Simulation summary

the reaction Al(CH3CH(CH2)CH3)Cl* → AlCl* + CH3CH(CH2)CH3* on Al-terminated γ-TiAl(110) | harmonic transition-state theory on rev-vdW-DF2 (remark: this method missed its lab check on barriers) | log10 of the forward rate constant in s⁻¹ at 200 °C 8.0 | log10 of the forward rate constant in s⁻¹ at 300 °C 8.8 | log10 of the forward rate constant in s⁻¹ at 400 °C 9.3 | log10 of the site-normalized backward rate constant in s⁻¹ at unit coverages, 300 °C 11.5
bare (0001) face of ruthenium, reaction [C5H14NSi]* + HfCp(OMe)3 → OMe* + [C5H14NSi]Hf(C5H5)(OMe)2* (HfCp(OMe)3 = (cyclopentadienyl)trimethoxohafnium) at a full inhibitor layer of (dimethylamino)trimethylsilane (bound by SiMe3(NMe2) → SiC5H14N* + ½ H2; 1.9 per nm²), surface cell area 1.57 nm² | rev-vdW-DF2//r2SCAN+rVV10 (remark: not checked against measurements; an unconfirmed saddle) | saddle-point energy relative to the isolated reactants 1.75 eV | E<sub>a</sub> from the adsorbed state 1.96 eV
atomic bromine overlayer on the molybdenum (321) surface, supercell area of 1.11 nm² | rev-vdW-DF2 | φ (coverage 0.9 nm⁻²) 4.59 eV | layer-averaged Bader charge of the adsorbates at a surface density of 0.9 nm⁻² -0.52 e | φ (coverage 2.7 nm⁻²) 4.77 eV | layer-averaged Bader charge of the adsorbates at a surface density of 2.7 nm⁻² -0.51 e | φ (coverage 4.5 nm⁻²) 4.67 eV | layer-averaged Bader charge of the adsorbates at a surface density of 4.5 nm⁻² -0.51 e
amorphous InGaZnO4 (cooled at 3 K/ps), In atom (bonded to 5 O; to 6 O without the defect; 3.67 Å from the defect) at interstitial H (charge -1; as a hydroxyl; nearest metals Ga at 2.4 Å, Ga at 2.4 Å, Zn at 2.5 Å, In at 3.1 Å and In at 3.2 Å) | DFT-r2SCAN (remark: such values missed their lab check, which had only other elements; a learned potential made the glass; metals trap two of the electrons, and in HSE06 such forms are almost never as stable as charge +1; includes a lasting rearrangement of the glass) | ¹¹⁵In NMR quadrupolar coupling parameter C_Q -99 MHz | quadrupole asymmetry parameter η 0.85
breaking of the Si-N bond by F⁻(aq) in silicon nitride modeled as the cluster Si(NH<sub>2</sub>)<sub>2</sub>F-NHSiH<sub>3</sub>, 1 M etchant, 2 more waters treated explicitly, associative channel | r2SCAN-D4/SMD//B3LYP-D4 (remark: this method missed its lab check) | ΔG(separated reactants → adduct IM3) at 25 °C 7.7 kJ/mol | Gibbs free energy of the fourth intermediate (adduct) relative to the separated reactants at 25 °C 42.9 kJ/mol | Gibbs energy of the fifth transition state relative to the separated reactants (Si-N breaks and H transfer, 25 °C) 43.8 kJ/mol | Gibbs free energy change from the separated reactants to the product complex at 25 °C -30.1 kJ/mol
antipolar orthorhombic (Pbca) HfO<sub>2</sub> doped with 3.12 cat.% Sn, cell and ions relaxed to zero stress, single Hf<sub>31</sub>SnO<sub>64</sub> SQS cell | r2SCAN+rVV10 | V per cation 32.87 Å3
Si(100)-(2×1), with one NH2 and one H on each dimer, and every NH2 on the same side of the row | HSE06//r2SCAN+rVV10 (remark: a thin slab's edges, which may be those of its other face) | valence band edge position vs. vacuum -4.75 eV | conduction band minimum relative to the vacuum level -3.05 eV
amorphous multicomponent oxide with In, Ga and Zn cations in a mole ratio of 1:3:6, O atom (bonded to 1 Ga and 2 Zn; 2.85 Å from the defect) at an O vacancy holding one H (charge -1; as H on metal; the missing O was bonded to 1 Ga and 2 Zn; nearest metals Ga at 1.5 Å, Zn at 1.7 Å, Zn at 1.8 Å, Zn at 2.7 Å and Ga at 3.3 Å) | LAK on r2SCAN geometries (remark: such values missed their lab check; a learned potential made the glass; metals trap two of the electrons, and in HSE06 such forms are almost never as stable as charge +1) | ¹⁷O C_Q 3.92 MHz